Calculated properties

* Ga3AlBSb5 (space group No. 160): PET-MAD-S 1.6 (machine-learned potential) lowest Γ-point phonon frequency excluding acoustic modes (imaginary reported as negative) 38.25 1/cm
* Ga2AlP2Sb (space group I-4m2), at 4.5 GPa: PBEsol+D3(BJ) atomic volume 21 Å3/atom